Nb4RuRhAl6 in P-3m1, No. 164 by RPA@r²SCAN => Nb2RhAl3–Nb2RuAl3 mixing energy (P63/mmc endmembers as reference) -2.374 meV atom⁻¹